[TASK] Ga5Sb2AsS3 [Pmm2]: hole eff. mass (directional harmonic avg.) = 0.223 mₑ
[DFT-PBEsol] monoclinic SnCdNaKS4 [#5] (remark: doubtful: the cells may differ in a second way, such as a distortion that only some of them made, so their differences needn't come from the stated change): energy difference ΔE with respect to the I-4 arrangement having 100% dissimilar-atom pairs = 64.72 meV/atom
[DD-r2SCANH] monoclinic NiCs2Te2 [#12]: calculated lowest direct bandgap = 2.237 eV
[DFT-PBEsol] tetragonal Zn2CdBe2Se5 [#119]: hole eff. mass (directional harmonic avg.) = 0.317 mₑ
[DFT-PBEsol] tetragonal Mo4W2Nb [#107]: average volume per atom = 15.7 Å^3/atom
[DFT-PBEsol] Pd5CuAg4 [P4/mmm]: electronic DOS in a window of about ±0.2 eV centered on the Fermi energy = 0.526 states/eV per atom
[DFT-PBEsol] tetragonal InPd5Hf4 [#123]: formation energy per atom = -0.62 eV per atom
[SCAN] ScLuO3 [R-3c]: average volume per atom = 13.3 Å^3/atom